{"compound": "H interstitial in amorphous In-Sc-O (In:Sc = 5:1)", "system": "average over sites", "method": "r2SCAN + transition-state theory", "remark": "a learned potential made the glass; not checked against measurements; only 4 of 12 sites gave a value; in r2SCAN it would probably ionise first at most sites", "log10 of the lowest-barrier hop's rate per second (charge -1, from H on metal to a hydroxyl, at 100 °C)": 0.2, "log10 of the lowest-barrier hop's rate per second (charge -1, from H on metal to a hydroxyl, at 250 °C)": 4.0, "log10 of the lowest-barrier hop's rate per second (charge -1, from H on metal to a hydroxyl, at 400 °C)": 6.1}
{"compound": "initially adsorbate-free hexagonal La2O3(0001) bearing 11.6 adsorbed HF per nm²", "system": "removal of one surface atom as LaF3(g), 1.20 nm² surface cell", "method": "rev-vdW-DF2//r2SCAN+rVV10", "remark": "not checked against measurements; a rebuilt layer, which a real surface needn't reach; an upper bound", "removal energy (at the easiest site found, with any ligands taken from the surface) [eV]": 3.75}
{"compound": "an antiparallel bilayer of H-WTe2 on SnS2 midway between AbC AcA and AbC BaB stacking", "system": "sites lettered from the bottom, anions in capitals, strained to a common lattice", "method": "DFT (LDA)", "remark": "not checked against measurements; rough, as the gap is nearly or fully closed", "energy relative to AbC AcA stacking [meV per unit cell]": 44.31, "interlayer spacing between the facing atomic planes [Å]": 3.203, "electrostatic potential step (vacuum above minus below) [mV]": 264.9}
{"compound": "β-gallium(III) oxide", "space_group": "#12", "system": "pair made of an iron-on-gallium substitution and a hafnium-on-gallium substitution, charge +1, spin 5/2, on the Ga site with 6 O at a mean 2.00 Å and the Ga site with 6 O at a mean 2.00 Å, about C1 symmetry, nucleus: O with 2 Ga at 1.84 to 1.95 Å and 1 Fe at 1.92 Å, 1.92 Å from the atom with the most spin", "method": "DD-PBE0 on HSE06 geometries", "isotropic ¹⁷O hyperfine coupling a [MHz]": -14.0, "axial ¹⁷O hyperfine coupling b (A∥ = a + 2b) [MHz]": -2.65, "quadrupole coupling eQVzz/h of ¹⁷O [MHz]": 4.18, "net spin on the atom (in its Voronoi cell) [electrons]": 0.155}
{"compound": "beta-silicon nitride", "system": "pair made of a germanium-on-silicon substitution and a hafnium-on-silicon substitution, μ_tot(q = -1) = 1 μB, μ_tot(q = -2) = 0 μB, q = -2 in a metastable atomic configuration", "method": "DFT (r2SCAN)", "remark": "one charge is never the lowest (negative U); such energies were too low in their lab check", "vertical photoionization energy (electron release from charge -2) [eV]": 2.07, "vertical emission energy if radiative (hole capture at charge -2) [eV]": 2.92}
{"compound": "the reaction Hf(NH2)F* → Hf(NH)F* + H* on Hf/N-terminated HfN(100)", "method": "optB88-vdW//rev-vdW-DF2", "remark": "this method puts whole depositions too far uphill", "reaction energy (each species adsorbed separately) [eV]": -0.43}
{"compound": "Fe cluster (n = 3) deposited on α-cristobalite SiO2(101) with 4.9 Q³ (single) silanols per nm²", "system": "adsorbed without reacting with the surface", "method": "DFT-PBEsol", "remark": "the same calculation in r2SCAN+rVV10 missed its lab check; may include a change of the surface itself; rests on an intact structure that is metastable against reacting with the surface", "energy of the heaped or upright form less the flat-lying form [eV]": -0.05}
{"compound": "isolated slab with 6 metal-atom layers built from bulk ferroelectric Pca21 Hf0.5Zr0.5O2 in the (001) orientation", "system": "polarization along c, alternating Hf and Zr planes, 1×2 surface cell, 2 × (OH⁻ on +P, H⁺ on −P), 2 Lu on Hf sites and 1 O vacancy per 53 Å² cell, dopants in the surface cation layer on the +P side", "method": "r2SCAN+rVV10", "remark": "this method missed its lab check; includes a lasting rearrangement of the host; includes a rearrangement of a face with the dopants in the middle", "segregation energy from the film's middle (negative if favorable) [eV per Lu]": -0.052}
{"compound": "V-substituted SiGe (F-43m, 1.56% V occupancy on the Ge site, 3.7×10²⁰ cm⁻³)", "system": "ordered alloy supercell, periodic charge-neutral doping, pristine r2SCAN lattice constants, SOC not included", "method": "TASK on r2SCAN geometries", "remark": "the same calculation in HSE06 missed its lab check", "calculated change in the band gap (undoped host with as many holes in jellium) [eV]": 0.009, "optical effective mass (undoped host with as many holes in jellium) [m_e]": 0.273, "unscreened plasma energy (undoped host with as many holes in jellium) [eV]": 1.36}
{"compound": "pristine (111) facet of Al", "system": "ordered monolayer of the carboxylic acid C13H26O2 (R-COOH → RCOO* + ½ H2, R = dodecyl), packing density 4.15 molecules/nm², 2 per supercell", "method": "optB88-vdW on rev-vdW-DF2 geometries", "remark": "not checked against measurements; a thicker slab binds a little more weakly", "reaction energy per molecule (from the uncoated surface and the gas, negative if favourable) [eV]": -3.26}
{"compound": "bare RuAl(110)", "system": "ordered monolayer of the sulfonic acid C8H18O3S (R-SO3H → RSO3* + ½ H2, R = octyl), 3.19 molecules per nm², 2 per cell", "method": "BEEF-vdW on rev-vdW-DF2 geometries", "remark": "not checked against measurements; r2SCAN+rVV10's magnetism here may be an artefact", "reaction energy per molecule (from the uncoated surface and the gas, negative if favourable) [eV]": -1.75, "work function of the uncoated surface [eV]": 4.91}
{"compound": "Si0.5Ge0.5(100)-(2×1):H surface (initially one H per dimer atom) with HCl added at a coverage of 2.4 nm⁻²", "system": "recoil ejection of H from the surface, single trajectory, H bonded to 1 surface Ge atom and 1.84 Å lower than the highest atom, given 3.322 eV of kinetic energy along the outward normal, 1.22 nm² supercell, T = 0 K", "method": "r2SCAN molecular dynamics", "force pulling the H back (at 2.26 fs) [eV/Å]": 2.70, "force pulling the H back (at 5.28 fs) [eV/Å]": 2.19, "force pulling the H back (at 9.81 fs) [eV/Å]": 0.68, "force pulling the H back (at 16.26 fs) [eV/Å]": 0.27, "force pulling the H back (at 24.59 fs) [eV/Å]": 0.10}
{"compound": "amorphous indium gallium oxide with an atomic In:Ga ratio of 1:5", "system": "Ga atom (bonded to 6 O; 3.51 Å from the defect) at interstitial H (charge -1; as a hydroxyl; nearest metals Ga at 2.5 Å, Ga at 2.5 Å, Ga at 2.6 Å, Ga at 2.6 Å and Ga at 3.0 Å)", "method": "HSE06 on r2SCAN geometries", "remark": "such values missed their lab check; a learned potential made the glass; metals trap two of the electrons, and in HSE06 such forms are almost never as stable as charge +1", "quadrupole coupling C_Q of ⁷¹Ga [MHz]": -29.3}
{"compound": "amorphous In-Ga-Zn oxide (In:Ga:Zn = 2:3:1)", "system": "Ga atom (bonded to 4 O at 1.83 to 1.93 Å), defect-free, quenched sample 3", "method": "DFT (r2SCAN)", "remark": "such values missed their lab check; a learned potential made the glass; the sign means little, as η is near 1", "quadrupole coupling C_Q of ⁷¹Ga [MHz]": -17.4, "field-gradient asymmetry η": 0.99}
{"compound": "SiH2I2* dissociation to SiHI2* + H* on the (112) face of Si-terminated tetragonal WSi2 carrying 4.8 CH3 per nm²", "system": "surface cell area 1.24 nm²", "method": "r2SCAN+rVV10//rev-vdW-DF2", "remark": "the same calculation in rev-vdW-DF2 missed its lab check on clean surfaces' barriers; the surface itself rearranges; the layer rearranges into a higher form than its reference, and a lower one may exist; it binds differently on the clean surface", "energy of the transition state less that on the clean surface, both relative to the gas [eV]": 1.28}
{"compound": "m-zirconium dioxide", "system": "pair made of a carbon-on-oxygen substitution and a titanium-on-zirconium substitution, charge +1, spin 1/2, on the O site with 3 Zr at a mean 2.09 Å, about C1 symmetry, nucleus: Zr with 7 O at 2.03 to 2.38 Å, 3.16 Å from the atom with the most spin", "method": "PBEsol on HSE06 geometries", "remark": "hardly checked against measurements for such a metal; this charge is never the stable one; the isotropic part lacks core polarization", "axial ⁹¹Zr hyperfine coupling b (A∥ = a + 2b) [MHz]": -2.82}
{"compound": "hydroxylated (-111) face of monoclinic-phase HfO2 with singly coordinated OH at 2.3 nm⁻² and bridging OH at 2.3 nm⁻²", "system": "band of the Mo-O stretch of O bonded to two Hf and Mo (mixed with the symmetric Hf-O stretch of O bonded to two Hf and Mo; one mode per cell) at the reacting site before the step O-MoF5* + H2O → O-MoF4(OH)* + HF (earlier: MoF6 binds at O-H and loses F as HF), cell area 1.3 nm²", "method": "r2SCAN+rVV10", "remark": "not checked against measurements; other bonds also changed, which the equation doesn't show", "infrared intensity (per cell, field normal to the surface) [km/mol]": 88}
{"compound": "Ag on an interfacial Si site (coincidence interface, Si-terminated CoSi2(111) / β-Si3N4(0001))", "system": "areal solute density 1/0.49 nm⁻², commensurate 4:1 surface cells, θ = 0°, ε(Si3N4) = -1.2%, -1.2%", "method": "DFT (r2SCAN)", "remark": "not checked against measurements; an idealized interface, with no sites tried inside the Si3N4; depends on the coverage, as the cell is narrow; the fracture surfaces are metastable", "free-surface segregation energy from a substitutional site in bulk CoSi2 (negative if bound) (solute on the CoSi2 fracture surface) [eV]": -1.25}
{"compound": "pristine molybdenum (110) substrate", "system": "Si atom (in SiH2; bonded to 2 H, and to 4 Mo of the surface) of reacted SiH3Cl (split into SiH2 (on Mo), H (on Mo) and Cl (on Mo)), adsorbed at an areal density of 0.89/nm²", "method": "r2SCAN ΔSCF on r2SCAN+rVV10 geometries", "remark": "not checked against measurements; other products may be lower", "core-level Si 2p3/2 binding-energy shift (relative to Si bonded to 3 H and Cl in gaseous SiH3Cl, after adding the adsorbate-free surface's work function) [eV]": -4.31, "initial-state part of the Si 2p3/2 shift (relative to Si bonded to 3 H and Cl in gaseous SiH3Cl, after adding the adsorbate-free surface's work function) [eV]": -0.50, "final-state (screening) part of the Si 2p3/2 shift (relative to Si bonded to 3 H and Cl in gaseous SiH3Cl, after adding the adsorbate-free surface's work function) [eV]": -3.81}
{"compound": "wurtzite AlN", "space_group": "P63mc", "system": "Li on Al's site next to Sc on Al's site, charge 0, spin 1, about Cs symmetry, nucleus: N with 4 Al at 1.88 to 1.90 Å, 2.92 Å from the atom with the most spin, mean of 2 alike", "method": "hybrid DFT (HSE06)", "principal ¹⁴N hyperfine value (smallest in size) [MHz]": 0.19, "principal ¹⁴N hyperfine value (middle in size) [MHz]": 0.20, "principal ¹⁴N hyperfine value (largest in size) [MHz]": 3.63, "core-polarization part of the isotropic ¹⁴N hyperfine coupling [MHz]": -1.05}
{"compound": "amorphous indium gallium oxide with an atomic In:Ga ratio of 3:1", "system": "O atom (bonded to 2 In and 1 Ga; 3.49 Å from the defect) at an O vacancy (charge +2; the missing O was bonded to 3 In; nearest metals In at 2.2 Å, In at 2.3 Å, In at 2.4 Å, Ga at 3.6 Å and Ga at 3.8 Å)", "method": "DFT (r2SCAN)", "remark": "not checked against measurements; a learned potential made the glass; includes a lasting rearrangement of the glass; without the cell's charged background, about 0.2 eV higher per unit of positive charge; with the core hole its sign may differ", "initial-state O 1s binding-energy shift (relative to its element's mean in the defect-free film) [eV]": -0.18, "initial-state O 1s binding-energy shift (relative to the same atom without the defect) [eV]": -0.06}
{"compound": "W occupying the Al sublattice at the Σ9 (221)[1-10] symmetric tilt boundary of CsCl-structured NiAl", "system": "solute coverage 4.06 atoms/nm²", "method": "PBEsol + Landauer transport", "remark": "the same calculation in r2SCAN missed its lab check on pure metals' clean boundaries; a lower structure may exist; may not be converged", "specific resistance added to the clean boundary's [fΩ m²]": 0.46, "specific resistance [fΩ m²]": 1.52, "mean electron reflection probability [%]": 61.8, "Landauer conductance per area [×10¹⁵ S/m²]": 0.4068}
{"compound": "amorphous In-Zn oxide (In:Zn = 1:3)", "system": "H atom (of a hydroxyl; nearest O at 0.968 and 2.50 Å; its O has Zn at 2.00 Å (which has 4 O), Zn at 2.01 Å (4 O), Zn at 2.07 Å (5 O)) at an O vacancy holding two H (charge +2; as one H on metal and a hydroxyl; the missing O was bonded to 3 In and 1 Zn; nearest metals Zn at 1.7 Å, In at 2.0 Å, In at 2.6 Å, In at 3.0 Å and In at 3.6 Å)", "method": "DFT (r2SCAN)", "remark": "such values missed their lab check, which had only other elements; a learned potential made the glass", "quadrupole coupling C_Q of ²H [MHz]": 0.295, "field-gradient asymmetry η": 0.01}
{"compound": "corundum (aluminum oxide)", "system": "rhenium-on-aluminum substitution, +1 charge state, S = 3/2, symmetry close to C3", "method": "PBEsol on HSE06 geometries", "net spin on all the Al atoms [electrons]": 0.08, "net spin on all the O atoms [electrons]": 0.80, "net spin on all the Re atoms [electrons]": 2.12}